Relaxed structures from a DFT study of these cases:
- an O vacancy with added 2 F near the interface of amorphous HfO2 on amorphous Al2O3
- an O vacancy near the interface of amorphous HfO2 on amorphous Al2O3

They can include metastable forms and reference structures, such as a clean host or a free molecule. Learned potentials proposed many of the starting structures, and made any amorphous part.

A periodic cell (Al52F2Hf40O157), relaxed in r2SCAN:
251
Lattice="11 0 0 0 11 0 0 0 23.3476" pbc="T T T"
Al 7.801 5.715 0.002
Al 3.32 7.146 0.01
O 0.763 4.502 0.146
Hf 0.073 6.545 0.221
Hf 1.19 9.482 0.362
Hf 4.696 2.302 0.462
O 9.675 3.084 0.521
O 3.773 5.433 0.51
O 2.415 0.155 0.552
O 7.169 7.251 0.62
Hf 8.173 1.847 0.808
Hf 4.537 9.976 0.942
O 10.133 8.262 1.129
Hf 8.117 8.931 1.069
O 1.767 7.574 1.167
O 4.449 7.818 1.299
O 8.622 10.987 1.45
O 7.505 4.966 1.608
O 0.979 1.924 1.69
O 6.354 9.82 1.721
Hf 5.362 5.808 1.835
O 4.414 1.171 2.031
O 5.076 3.76 1.972
O 10.248 5.704 2.039
Hf 0.081 3.775 2.155
O 0.959 9.771 2.391
O 7.072 1.762 2.618
O 3.499 9.94 2.633
Hf 2.345 0.698 2.766
O 1.681 4.364 3.008
Hf 2.94 8.004 3.045
Hf 10.737 8.164 3.136
O 8.465 8.999 3.125
O 3.927 6.275 3.284
Hf 7.4 10.876 3.312
Hf 8.411 5.246 3.378
O 6.574 6.456 3.494
O 9.554 3.5 3.562
Hf 5.263 2.633 3.685
O 1.295 7.046 3.707
O 3.433 1.844 4.138
O 9.436 6.932 4.21
O 7.069 3.95 4.337
O 1.228 0.825 4.441
O 8.953 0.517 4.458
O 4.461 4.231 4.618
Hf 2.538 5.211 4.583
O 6.291 9.741 4.593
Hf 7.459 7.958 4.695
O 3.195 8.588 4.923
O 10.832 9.077 4.921
Hf 8.383 2.465 5.054
O 6.432 1.557 5.168
Hf 10.743 0.034 5.467
O 1.806 3.568 5.595
Hf 5.69 5.602 5.555
O 7.752 6.036 5.704
O 5.842 7.649 5.913
Hf 4.651 9.31 5.968
O 4.141 0.272 6.073
Hf 2.58 1.655 6.087
O 1.264 6.098 6.114
O 8.588 8.751 6.096
O 10.216 1.987 6.164
O 3.797 6.149 6.184
Hf 10.4 7.228 6.168
O 10.058 5.15 6.287
O 1.395 0.023 6.845
O 8.085 3.161 6.906
O 4.261 2.779 6.951
Hf 5.636 1.233 7.173
Hf 0.722 4.225 7.164
O 0.845 8.233 7.331
O 6.177 4.985 7.431
O 9.902 10.587 7.42
O 7.722 0.784 7.54
Hf 8.352 5.097 7.483
Hf 2.549 7.031 7.504
Hf 7.927 9.796 7.619
O 5.879 10.108 7.644
O 9.279 7.117 7.845
O 3.684 8.723 7.802
O 1.585 2.43 7.881
Hf 9.432 1.775 8.086
O 2.532 4.964 8.066
O 10.07 3.732 8.427
Hf 0.63 9.953 8.383
Hf 4.757 4.022 8.556
O 3.883 0.772 8.657
F 0.49 5.862 8.757
O 5.945 2.398 8.877
O 10.995 0.798 9.394
O 8.472 9.32 9.436
Hf 4.299 9.94 9.405
O 8.393 5.451 9.525
O 4.359 5.821 9.514
Hf 2.231 1.605 9.63
O 2.134 10.328 9.758
O 3.268 3.376 9.898
O 2.386 7.252 9.933
Hf 9.458 7.322 9.877
O 8.879 2.162 10.038
Hf 2.216 5.225 10.013
O 5.832 8.443 9.967
O 0.066 8.622 9.953
O 5.926 10.947 10.345
O 0.806 3.881 10.533
Hf 9.589 4.071 10.527
Hf 5.547 1.905 10.842
O 5.652 3.928 10.862
Hf 4.644 7.2 10.869
O 10.415 6.044 11.123
Hf 7.295 9.648 11.08
O 3.67 8.981 11.246
Hf 10.191 0.903 11.313
O 3.733 1.272 11.263
Hf 1.546 8.934 11.374
O 8.344 7.853 11.472
O 1.302 1.488 11.584
O 8.269 0.272 11.809
O 10.228 2.762 12.133
O 8.259 4.439 12.086
Al 6.529 4.729 12.085
F 3.184 5.894 12.095
O 6.132 6.481 12.075
O 10.994 10.132 12.096
Al 0.941 3.242 12.197
Al 2.742 1.197 12.742
O 6.445 2.014 12.689
Al 10.749 6.273 12.821
O 1.167 7.429 12.841
Al 7.497 7.33 12.981
O 6.841 9.09 13.006
O 0.714 4.808 13.139
O 2.126 10.431 13.211
Al 8.098 1.315 13.349
O 2.288 2.924 13.355
O 9.064 6.365 13.616
O 4.215 0.648 13.72
O 9.829 0.741 13.679
Al 2.672 6.634 13.724
O 6.568 4.568 13.878
Al 0.334 10.667 13.87
Al 8.36 4.529 13.99
O 3.539 8.181 13.989
Al 5.617 1.537 14.202
O 8.62 2.793 14.304
Al 3.57 10.009 14.276
O 4.331 5.846 14.452
O 7.013 0.463 14.562
Al 1.531 4.073 14.693
O 6.736 7.282 14.743
Al 6.825 9.697 14.677
O 0.884 1.199 14.869
Al 10.225 2.112 14.902
Al 4.896 7.512 15.012
Al 5.354 4.595 15.132
O 1.927 5.836 15.137
O 10.826 9.618 15.204
O 10.833 3.8 15.345
O 5.165 9.48 15.295
O 5.209 2.789 15.403
O 8.228 9.153 15.61
O 8.422 5.184 15.8
O 3.033 10.76 15.8
Al 8.216 7.267 15.866
Al 2.197 1.324 16.043
O 2.407 3.187 16.001
O 9.99 7.057 16.213
O 9.661 1.199 16.317
Al 9.315 10.401 16.346
Al 10.247 5.166 16.447
Al 0.053 8.442 16.507
O 4.303 7.317 16.674
O 5.836 4.888 16.875
Al 2.266 6.246 16.864
Al 4.332 10.284 17.008
Al 5.504 2.378 17.166
O 1.62 7.913 17.166
O 5.295 0.704 17.338
Al 7.623 4.651 17.327
O 7.244 2.838 17.357
O 0.719 5.484 17.379
O 7.365 7.153 17.47
Al 8.52 1.649 17.554
O 10.343 9.686 17.628
O 8.008 10.971 17.591
O 2.495 1.535 17.75
Al 2.537 3.372 17.796
Al 5.62 7.604 17.798
O 9.579 4.359 17.937
O 3.191 5.163 17.936
O 5.524 9.319 18.017
O 2.962 10.059 18.217
O 4.417 3.154 18.421
Al 4.913 4.973 18.466
Al 2.113 8.654 18.698
Al 6.861 10.254 18.682
O 1.161 3.521 18.957
Al 0.151 5.027 19.045
O 9.13 2.045 19.129
O 7.608 5.119 19.065
O 5.329 6.582 19.172
Al 10.691 10.371 19.232
Al 2.695 0.498 19.258
Al 8.008 6.972 19.258
O 9.73 6.864 19.494
O 7.653 8.867 19.492
O 0.864 0.619 19.556
Al 8.813 3.833 19.584
O 0.672 8.98 19.673
O 3.063 7.912 19.946
O 1.121 6.243 19.962
O 6.706 0.426 20.085
Al 1.004 2.288 20.21
O 2.758 1.984 20.291
O 5.357 4.444 20.28
Al 3.986 3.205 20.39
Al 0.003 7.544 20.447
O 9.455 10.787 20.39
Al 8.265 1.278 20.528
O 10.261 4.222 20.549
O 3.792 10.641 20.54
Al 2.698 6.299 20.773
O 7.834 3.041 20.858
Al 5.74 6.098 20.987
O 7.276 6.99 20.989
O 2.984 4.521 21.117
Al 3.989 8.886 21.144
Al 7.261 8.729 21.206
Al 5.289 0.322 21.258
O 5.084 2.245 21.407
O 5.673 9.379 21.559
Al 6.388 3.496 21.651
O 4.336 6.966 21.713
O 0.48 2.403 21.917
Al 9.554 10.643 22.138
O 0.078 8.07 22.151
O 8.483 1.024 22.305
Al 10.382 3.863 22.355
O 6.413 5.108 22.419
O 1.953 6.338 22.419
O 8.416 9.309 22.416
O 9.458 5.529 22.728
O 3.113 8.96 22.774
Al 2.513 4.552 22.895
O 0.088 10.949 22.901
O 5.162 0.418 23.034
O 2.828 2.791 23.235
Al 1.347 1.541 23.299
O 6.624 2.736 23.304

A periodic cell (Al52F2Hf40O157), relaxed in r2SCAN:
251
Lattice="11 0 0 0 11 0 0 0 23.3476" pbc="T T T"
Al 3.312 7.168 0.046
O 0.754 4.512 0.158
Hf 0.057 6.556 0.267
Hf 1.201 9.509 0.345
Hf 4.696 2.269 0.426
O 2.43 0.171 0.541
O 9.668 3.081 0.521
O 3.765 5.458 0.544
O 7.11 7.258 0.625
Hf 8.172 1.833 0.786
Hf 4.523 9.988 1.007
Hf 8.071 8.941 1.091
O 1.746 7.624 1.206
O 10.051 8.221 1.164
O 4.434 7.834 1.344
O 8.611 10.974 1.448
O 7.496 4.982 1.597
O 0.984 1.928 1.688
Hf 5.386 5.806 1.83
O 6.33 9.826 1.81
O 5.081 3.735 1.922
O 4.423 1.122 2.008
O 10.205 5.63 2.025
Hf 0.082 3.76 2.152
O 0.867 9.911 2.344
O 7.075 1.755 2.577
O 3.434 9.92 2.701
Hf 2.354 0.721 2.766
O 1.676 4.391 3.018
Hf 2.919 7.976 3.113
Hf 10.679 8.378 3.148
O 8.473 9.051 3.168
Hf 8.473 5.276 3.347
O 3.927 6.258 3.304
Hf 7.417 10.905 3.373
O 6.611 6.454 3.498
Hf 5.316 2.598 3.618
O 9.577 3.491 3.559
O 1.181 7.213 3.731
O 3.497 1.834 4.129
O 9.466 6.989 4.169
O 7.114 3.951 4.336
O 9.02 0.554 4.458
O 1.305 0.839 4.469
O 4.562 4.2 4.541
Hf 2.665 5.083 4.572
Hf 7.518 7.939 4.732
O 6.358 9.731 4.682
O 3.266 8.41 5.038
O 10.809 9.164 5
O 6.507 1.521 5.086
Hf 8.447 2.498 5.057
Hf 10.802 0.115 5.512
Hf 5.821 5.519 5.532
O 1.914 3.504 5.59
O 7.85 6.018 5.669
O 5.827 7.553 5.878
O 4.202 0.237 6.044
O 1.448 6.048 6.037
Hf 4.717 9.272 6.008
Hf 2.669 1.632 6.117
Hf 10.654 7.221 6.088
O 10.32 2.07 6.162
O 10.178 5.141 6.16
O 8.585 8.646 6.22
O 3.913 5.758 6.375
O 1.469 0.039 6.866
O 4.399 2.814 6.909
O 8.187 3.224 6.892
Hf 5.716 1.232 7.092
Hf 0.746 4.211 7.097
O 1.044 8.203 7.323
O 7.818 0.835 7.382
O 6.374 5.037 7.443
O 9.979 10.602 7.426
Hf 8.515 5.162 7.463
Hf 2.756 6.91 7.505
Hf 7.998 9.857 7.61
O 5.942 10.147 7.641
O 9.669 7.014 7.848
O 1.638 2.478 7.868
O 3.757 8.698 7.862
Hf 9.484 1.833 8.074
O 10.15 3.85 8.428
Hf 0.725 9.912 8.385
Hf 4.98 4.058 8.511
O 1.595 5.486 8.487
O 3.868 0.829 8.624
O 6.031 2.322 8.79
O 4.13 6.058 9.083
O 0.031 0.836 9.36
O 8.546 9.355 9.418
Hf 4.342 10.007 9.383
O 8.437 5.555 9.5
Hf 2.249 1.661 9.626
O 3.321 3.508 9.611
O 2.175 10.37 9.779
O 8.83 2.235 9.921
Hf 9.518 7.379 9.897
O 5.9 8.501 9.885
O 0.198 8.601 9.964
Hf 2.374 5.174 10.348
O 5.923 0.006 10.351
O 5.943 3.981 10.534
Hf 9.569 4.109 10.526
O 0.838 3.909 10.647
O 2.46 7.192 10.635
Hf 4.644 7.255 10.75
Hf 5.639 1.952 10.785
O 10.46 6.083 11.107
Hf 7.304 9.664 11.053
O 3.811 9.113 11.211
Hf 10.209 0.835 11.256
O 3.744 1.586 11.263
F 4.213 5.322 11.493
O 8.431 7.955 11.495
Hf 1.626 8.934 11.499
O 1.277 1.501 11.582
O 8.255 0.328 11.744
O 10.098 2.677 12.026
O 8.24 4.515 12.041
Al 6.49 4.845 11.959
O 6.214 6.612 11.953
O 10.966 10.131 12.11
Al 0.756 3.247 12.292
F 2.294 5.456 12.544
O 6.444 2.105 12.642
Al 2.711 1.293 12.726
Al 10.642 6.302 12.866
Al 7.485 7.408 12.962
O 0.99 7.519 13.028
O 6.835 9.157 12.975
O 2.108 10.475 13.183
Al 8.115 1.379 13.294
O 0.172 4.668 13.338
O 2.114 2.953 13.411
O 8.95 6.452 13.629
O 4.177 0.719 13.685
O 9.796 0.757 13.689
O 6.504 4.643 13.773
Al 2.533 6.664 13.809
Al 8.314 4.578 13.934
Al 0.283 10.682 13.885
O 3.45 8.22 13.952
Al 5.6 1.598 14.15
O 8.619 2.85 14.269
Al 3.542 10.064 14.255
O 4.245 5.909 14.429
O 6.989 0.519 14.493
Al 6.793 9.755 14.647
O 6.665 7.322 14.712
Al 1.397 4.055 14.769
O 0.825 1.184 14.916
Al 10.171 2.108 14.961
Al 4.838 7.563 14.977
Al 5.312 4.664 15.064
O 1.811 5.807 15.194
O 5.121 9.528 15.233
O 10.771 9.632 15.217
O 5.194 2.86 15.335
O 10.81 3.697 15.588
O 8.17 9.169 15.591
O 8.368 5.189 15.778
Al 8.171 7.264 15.815
O 2.987 10.772 15.787
O 2.397 3.188 16.021
Al 2.154 1.331 16.062
O 9.941 7.057 16.205
O 9.565 1.178 16.323
Al 9.264 10.389 16.349
Al 10.182 5.159 16.489
Al 0.005 8.44 16.502
O 4.296 7.381 16.652
O 5.774 4.905 16.847
Al 2.151 6.234 16.904
Al 4.3 10.306 16.985
Al 5.441 2.439 17.107
O 5.207 0.768 17.233
O 1.579 7.925 17.168
Al 7.564 4.675 17.318
O 7.186 2.857 17.351
O 0.622 5.528 17.457
O 7.345 7.144 17.454
Al 8.433 1.639 17.556
O 10.29 9.676 17.637
O 7.946 10.956 17.601
O 2.422 1.536 17.775
Al 2.488 3.373 17.815
Al 5.605 7.628 17.778
O 9.49 4.379 17.965
O 3.129 5.193 17.953
O 5.511 9.355 17.997
O 2.943 10.064 18.219
O 4.363 3.179 18.41
Al 4.858 5 18.449
Al 2.087 8.66 18.698
Al 6.859 10.215 18.716
O 1.112 3.542 18.984
O 9.082 2.03 19.119
Al 0.077 5.047 19.105
O 7.532 5.12 19.074
O 5.301 6.606 19.163
Al 10.658 10.365 19.229
Al 2.659 0.497 19.267
Al 7.978 6.949 19.259
O 9.7 6.84 19.533
O 7.637 8.83 19.505
O 0.827 0.61 19.585
Al 8.745 3.821 19.576
O 0.638 8.972 19.675
O 1.071 6.231 20.039
O 3.019 7.911 19.962
O 6.674 0.411 20.087
Al 0.972 2.288 20.214
O 2.727 1.989 20.295
O 5.309 4.45 20.281
Al 3.946 3.217 20.396
O 9.415 10.758 20.386
Al 8.234 1.265 20.521
Al 10.97 7.553 20.481
O 10.185 4.205 20.566
O 3.753 10.637 20.557
O 7.77 3.017 20.836
Al 2.662 6.306 20.808
Al 5.707 6.098 20.981
O 7.257 6.968 21.013
O 2.955 4.53 21.149
Al 7.244 8.704 21.221
Al 3.965 8.878 21.151
Al 5.264 0.296 21.257
O 5.037 2.242 21.429
O 5.655 9.364 21.522
Al 6.35 3.497 21.646
O 4.312 6.971 21.724
O 0.474 2.423 21.925
Al 9.543 10.625 22.134
O 0.066 8.1 22.187
O 8.482 1.015 22.293
Al 10.369 3.877 22.364
O 6.379 5.103 22.424
O 8.385 9.305 22.439
O 1.942 6.362 22.469
O 9.449 5.556 22.737
O 3.12 8.97 22.798
Al 2.508 4.569 22.926
O 0.085 10.959 22.88
O 5.181 0.373 23.037
Al 1.348 1.556 23.292
O 6.62 2.721 23.286
O 2.825 2.804 23.254
Al 7.777 5.735 23.329

A periodic cell (Al52F2Hf40O157, charge -1, net moment 1 μB), relaxed in r2SCAN:
251
Lattice="11 0 0 0 11 0 0 0 23.3476" pbc="T T T"
O 0.763 4.519 0.136
Hf 0.051 6.562 0.207
Hf 4.706 2.291 0.429
Hf 1.308 9.443 0.416
O 9.699 3.072 0.517
O 3.771 5.45 0.503
O 7.149 7.258 0.619
O 2.492 0.167 0.653
Hf 8.199 1.841 0.826
Hf 4.41 9.988 1.038
Hf 8.056 8.955 1.091
O 1.743 7.484 1.155
O 10.097 8.264 1.155
O 4.414 7.844 1.311
O 8.625 10.988 1.499
O 7.483 4.966 1.591
O 0.997 1.925 1.712
O 6.318 9.846 1.789
O 5.081 3.785 1.928
Hf 5.306 5.841 1.881
O 10.184 5.657 2.021
O 4.454 1.243 2.061
Hf 0.08 3.767 2.129
O 1.055 9.704 2.48
O 7.112 1.792 2.651
Hf 2.427 0.75 2.831
O 3.633 10.056 2.936
O 1.667 4.395 3.003
Hf 2.825 8.135 2.988
Hf 10.667 8.252 3.151
O 8.428 9.016 3.17
Hf 8.434 5.258 3.311
O 3.857 6.357 3.283
Hf 7.36 10.885 3.356
O 9.546 3.475 3.518
O 6.589 6.456 3.51
Hf 5.288 2.671 3.643
O 1.181 7.106 3.7
O 3.475 1.91 4.172
O 9.395 6.949 4.202
O 7.086 3.982 4.35
O 8.952 0.539 4.497
O 1.269 0.858 4.476
O 4.499 4.302 4.532
Hf 2.558 5.259 4.521
Hf 7.439 7.938 4.738
O 6.349 9.754 4.742
Hf 8.378 2.498 5.023
O 3.13 8.438 5.02
O 10.759 9.13 4.979
O 6.429 1.572 5.143
Hf 10.758 0.087 5.479
O 1.888 3.565 5.541
Hf 5.706 5.561 5.613
O 7.719 6.077 5.792
O 5.716 7.59 5.852
O 4.146 0.27 6.024
O 1.29 6.07 6.04
Hf 4.575 9.287 5.97
Hf 2.613 1.671 6.113
O 10.015 5.092 6.103
Hf 10.485 7.197 6.097
O 10.278 2.092 6.165
O 8.558 8.605 6.238
O 3.792 5.843 6.44
O 1.386 0.037 6.86
O 8.082 3.17 6.892
O 4.325 2.841 6.958
Hf 0.601 4.144 6.955
Hf 5.62 1.241 7.141
O 0.894 8.202 7.328
O 9.87 10.622 7.405
O 7.696 0.824 7.486
O 6.249 5 7.515
Hf 8.396 5.107 7.483
Hf 2.577 6.966 7.546
Hf 7.876 9.836 7.581
O 5.829 10.135 7.675
O 1.575 2.49 7.819
O 9.581 6.919 7.872
O 3.666 8.7 7.855
Hf 9.392 1.805 8.056
O 10.04 3.815 8.402
O 1.451 5.396 8.386
Hf 0.614 9.921 8.358
O 3.755 0.786 8.528
Hf 4.857 4.038 8.597
O 5.903 2.315 8.923
O 10.992 0.821 9.346
O 4.041 5.912 9.264
O 8.373 9.235 9.365
Hf 4.265 10.023 9.405
O 8.354 5.488 9.534
Hf 2.147 1.629 9.574
O 3.163 3.5 9.732
O 2.094 10.314 9.742
Hf 9.415 7.329 9.874
O 5.765 8.443 9.927
O 0.007 8.657 9.943
O 8.837 2.162 9.97
Hf 2.093 5.202 10.201
O 2.273 7.261 10.206
O 5.869 10.994 10.404
O 0.724 3.768 10.537
Hf 9.519 4.032 10.508
O 5.672 4.065 10.654
Hf 4.54 7.214 10.777
Hf 5.502 1.979 10.906
O 10.534 6.048 11.006
O 3.638 1.29 11.101
Hf 7.236 9.636 11.07
O 3.681 9.018 11.237
Hf 10.209 0.81 11.273
Hf 1.551 8.917 11.385
O 8.307 7.843 11.476
O 1.258 1.439 11.563
O 8.349 0.144 11.77
O 8.216 4.48 12.038
O 6.04 6.492 12.029
O 10.109 2.675 12.09
Al 6.46 4.733 12.057
F 3.221 5.833 12.139
O 10.998 10.095 12.13
Al 0.816 3.149 12.217
O 6.728 2.023 12.494
Al 2.767 1.194 12.675
Al 10.757 6.264 12.768
F 4.643 3.007 12.867
O 1.176 7.407 12.873
Al 7.436 7.321 12.966
O 6.789 9.093 12.995
O 0.659 4.763 13.083
O 2.138 10.46 13.23
Al 8.181 1.333 13.316
O 2.125 2.825 13.384
O 4.319 0.594 13.526
O 9.084 6.34 13.558
O 9.858 0.733 13.697
Al 2.712 6.65 13.744
Al 5.581 1.766 13.94
O 6.578 4.575 13.858
Al 0.354 10.666 13.902
Al 8.365 4.545 13.965
O 3.57 8.207 13.979
Al 3.643 10.05 14.232
O 8.67 2.822 14.298
O 6.97 0.574 14.462
O 4.343 5.868 14.47
Al 6.821 9.827 14.627
Al 1.517 4.054 14.675
O 6.755 7.239 14.717
Al 10.233 2.103 14.947
O 0.857 1.156 14.97
Al 4.93 7.534 15.01
Al 5.352 4.58 15.114
O 1.922 5.815 15.107
O 10.825 9.602 15.212
O 5.206 9.49 15.299
O 5.241 2.772 15.413
O 10.852 3.794 15.357
O 8.2 9.2 15.566
O 3.165 10.868 15.747
O 8.434 5.184 15.788
Al 8.204 7.302 15.856
Al 2.228 1.351 16.037
O 2.431 3.202 15.987
O 9.973 7.068 16.203
O 9.634 1.192 16.332
Al 10.24 5.166 16.435
Al 9.31 10.395 16.359
Al 0.052 8.434 16.511
O 4.316 7.334 16.662
Al 2.264 6.231 16.841
O 5.858 4.901 16.855
Al 4.378 10.295 17
O 1.629 7.903 17.139
Al 5.531 2.34 17.151
Al 7.635 4.643 17.314
O 7.256 2.835 17.379
O 0.717 5.487 17.36
O 5.356 0.676 17.476
O 7.372 7.177 17.459
Al 8.517 1.635 17.583
O 10.344 9.676 17.637
O 8.012 10.958 17.609
O 2.529 1.544 17.741
Al 2.565 3.376 17.787
Al 5.624 7.598 17.795
O 9.593 4.338 17.926
O 3.205 5.166 17.913
O 5.518 9.302 18.038
O 2.959 10.064 18.158
O 4.435 3.153 18.394
Al 4.932 4.96 18.441
Al 2.142 8.646 18.666
Al 6.832 10.281 18.691
O 1.185 3.518 18.948
Al 0.165 5.019 19.03
O 9.158 2.024 19.147
O 7.633 5.124 19.053
Al 2.725 0.494 19.234
O 5.349 6.561 19.159
Al 8.026 6.989 19.245
Al 10.721 10.36 19.238
O 0.893 0.616 19.538
O 9.75 6.866 19.459
O 7.674 8.885 19.483
Al 8.828 3.825 19.579
O 0.71 8.968 19.66
O 1.144 6.239 19.93
O 3.104 7.895 19.897
O 6.747 0.424 20.131
Al 1.034 2.282 20.207
O 2.786 1.977 20.279
O 5.387 4.421 20.257
Al 4.013 3.197 20.382
Al 0.022 7.532 20.426
O 9.516 10.765 20.432
O 10.277 4.23 20.536
O 3.818 10.63 20.5
Al 8.317 1.254 20.564
Al 2.721 6.294 20.747
O 7.873 3.027 20.872
Al 5.764 6.085 20.965
O 7.295 6.998 20.979
O 3.01 4.515 21.104
Al 4.018 8.87 21.109
Al 7.295 8.743 21.199
Al 5.303 0.288 21.277
O 5.099 2.235 21.42
O 5.696 9.374 21.51
Al 6.415 3.479 21.644
O 4.356 6.954 21.691
O 0.501 2.407 21.912
O 0.027 8.044 22.129
Al 9.639 10.618 22.185
O 8.564 1.012 22.339
Al 10.388 3.864 22.345
O 6.427 5.093 22.388
O 1.958 6.341 22.381
O 8.419 9.332 22.448
O 9.438 5.507 22.723
O 3.11 8.943 22.698
Al 2.515 4.56 22.881
O 0.187 10.965 22.945
O 5.114 0.377 23.051
O 2.831 2.794 23.233
Al 1.349 1.516 23.322
O 6.648 2.705 23.3
Al 7.782 5.72 23.342
Al 3.319 7.151 23.336
